DFT results

formula  system  method  remark  number of broken back bonds in the cell
Si(110), with one H on each top Si atom, after replacing 2.4 H per nm² by Br  1.25 nm² cell  r2SCAN+rVV10  -  0.0
SiO2(0001) (α-quartz, initially bare, Si-O-Si terminated) after O → 2 Cl substitution at 2.8 sites/nm²  simulation cell with a 1.44 nm² cross-section parallel to the surface  r2SCAN+rVV10  a rebuilt layer, which a real surface needn't reach  2
hydroxylated m-HfO2(-111) (2.3 terminal and 2.3 bridging OH nm⁻²) after exchange of 4.6 OH nm⁻² for Cl  simulation cell with a 1.31 nm² cross-section parallel to the surface  r2SCAN+rVV10  -  0.0
AlN(10-10), with one OH on each top Al and one H on each top N, after adsorbing 6.5 HCl per nm²  0.93 nm² cell  r2SCAN+rVV10  a rebuilt layer, which a real surface needn't reach; the starting surface has a lower form  6